DFT results

At the SevenNet-0 (machine-learned potential) level, orthorhombic ZnMgSiO₄ (Imma) shows a compression modulus of 157 GPa.
At the PET-OMat-S (machine-learned potential) level, orthorhombic ordered Hf₀.₂Ti₀.₈N (Immm) shows a compression modulus of 262 GPa.
At the PET-OMAD-S (machine-learned potential) level, Pb3Hg3SeTeS4 (Cm) shows a compression modulus of 32 GPa.
At the rVV10 level, monoclinic As (P2₁/c) shows a compression modulus of 31 GPa. Experimentally, As (R-3m) has a bulk modulus of 63.1 GPa (298 K).
According to r²SCAN, MnV2Co6Ge3 (Immm) has a compression modulus of 210 GPa.
According to GGA-PBEsol, orthorhombic Zn₃PtBa (Cmc2₁) has a compression modulus of 57 GPa.
According to GGA-PBEsol, GaSnBi (Cm) (remark: doubtful: the k-mesh, or the interpolation on it, may be too coarse) has a compression modulus of 55 GPa.
At the MACE-MPA-0 (machine-learned potential) level, triclinic InCdLiTeSe₂ (P1) shows a compression modulus of 29 GPa.